{"formula": "Sc2YN3", "sg": "#11", "case": "(100) facet, slab thickness = 16.9 Å", "xc": "mTASK", "IP [eV]": 2.02}
{"formula": "InMg2NaSe4", "sg": "#121", "case": "(100) facet, slab thickness = 6.2 Å", "xc": "HISS", "IP [eV]": 6.33}
{"formula": "LiRbO", "sg": "#62", "case": "(100) facet, slab thickness = 9.7 Å", "xc": "r2SCAN", "IP [eV]": 2.43}
{"formula": "ordered Cd0.4Hg0.6S0.4Te0.6", "sg": "#160", "case": "(11-20) facet, slab thickness = 6.6 Å", "xc": "PBEsol", "IP [eV]": 5.22}
{"formula": "TaAsO5", "sg": "#85", "case": "(100) facet, slab thickness = 13.3 Å", "xc": "HSE06", "IP [eV]": 9.01}
{"formula": "Mg2CdZnO4", "sg": "Cm", "case": "(010) surface, 5.0 Å film", "xc": "HSE06", "IP [eV]": 6.43}
{"formula": "CsK2At3", "sg": "P-3m1", "case": "(11-20) surface, 10.4 Å film", "xc": "r2SCAN", "IP [eV]": 5.29}
{"formula": "Cu2GeSe3", "sg": "Cmc21", "case": "(110) surface, 11.7 Å film", "xc": "r2SCAN", "IP [eV]": 5.02}
{"formula": "InZnNO", "sg": "#29", "case": "(100) facet, slab thickness = 14.7 Å", "xc": "PBEsol", "IP [eV]": 5.50}
{"formula": "BeZnSe2", "sg": "Pmc21", "case": "(010) surface, 19.8 Å film", "xc": "PBEsol", "IP [eV]": 5.62}
{"formula": "Sn4AuSb3", "sg": "#31", "case": "(110) facet, slab thickness = 12.0 Å", "xc": "HSE06", "IP [eV]": 4.63}
{"formula": "CoAgCl3", "case": "2D slab", "xc": "r2SCAN+rVV10", "IP [eV]": 6.52}
{"formula": "SnZrS3Se", "sg": "#31", "case": "2D slab, 3 monolayers", "xc": "rMS-RPBEl", "remark": "doubtful", "IP [eV]": 6.23}
{"formula": "TiK2Br4I2", "sg": "#12", "case": "(001) facet, slab thickness = 18.7 Å", "xc": "PBEsol", "IP [eV]": 5.95}
{"formula": "Cd3SnSe4", "sg": "I-42m", "case": "(100) surface, 9.4 Å film", "xc": "N12", "IP [eV]": 4.93}
{"formula": "ordered Sn0.5Ge0.5Se0.5Te0.5", "sg": "#160", "case": "(11-20) facet, slab thickness = 6.3 Å", "xc": "r2SCAN", "IP [eV]": 4.92}
{"formula": "SrScCuTe3", "sg": "P21/m", "case": "(010) surface, 6.3 Å film", "xc": "r2SCAN", "IP [eV]": 4.46}
{"formula": "MnBaP2Se8", "sg": "#147", "case": "(10-10) facet, slab thickness = 10.5 Å", "xc": "HISS", "IP [eV]": 6.44}
{"formula": "Ge2Si5C", "sg": "Cm", "case": "(010) surface, 7.3 Å film", "xc": "r2SCAN", "IP [eV]": 4.91}
{"formula": "ordered RbAuSe0.5Te0.5", "sg": "#38", "case": "(010) facet, slab thickness = 7.0 Å", "xc": "PBEsol", "remark": "doubtful: the cells may differ in a second way, such as a distortion that only some of them made, so their differences needn't come from the stated change", "IP [eV]": 4.56}
{"formula": "monoclinic lanthanum orthotantalate", "case": "(001) facet, slab thickness = 3.8 Å", "xc": "r2SCAN+rVV10", "IP [eV]": 6.16}
{"formula": "Bi2MgBa2", "sg": "#36", "case": "(100) facet, slab thickness = 9.9 Å", "xc": "MS-PBEl", "IP [eV]": 3.34}
{"formula": "SnSrS2", "sg": "#31", "case": "(100) facet, slab thickness = 10.4 Å", "xc": "HISS", "IP [eV]": 4.22}
{"formula": "MgHg2Zn2Te5", "sg": "I-4m2", "case": "(100) surface, 4.5 Å film", "xc": "HSEsol", "IP [eV]": 5.61}
{"formula": "CdSrRaSb2", "sg": "#36", "case": "(010) facet, slab thickness = 9.4 Å", "xc": "LAK", "IP [eV]": 2.62}
{"formula": "SnZrHf2S8", "sg": "#6", "case": "2D slab, 2 monolayers", "xc": "r2SCAN+D3(BJ)", "IP [eV]": 6.83}
{"formula": "Sb2Se2S", "case": "2D slab", "xc": "HSE06@PBE", "remark": "doubtful", "IP [eV]": 5.59}
{"formula": "Zr2TiSe6", "sg": "P-31m", "case": "sheet, 2 layers", "xc": "r2SCAN+D3(BJ)", "IP [eV]": 5.75}
{"formula": "cadmium monosulfide", "sg": "#136", "case": "(101) facet, slab thickness = 10.7 Å", "xc": "PBEsol", "IP [eV]": 6.00, "measured": "CdS (P63mc): ionisation energy = 7.21 eV"}
{"formula": "neptunyl difluoride", "sg": "#166", "case": "2D slab, 3 monolayers", "xc": "rVV10", "IP [eV]": 7.41}
{"formula": "CdRb2F4", "sg": "#139", "case": "(001) facet, slab thickness = 13.8 Å", "xc": "TASK", "IP [eV]": 5.79}
{"formula": "SrGeF6", "sg": "R-3m", "case": "(11-20) surface, 10.7 Å film", "xc": "optB88-vdW", "IP [eV]": 9.30}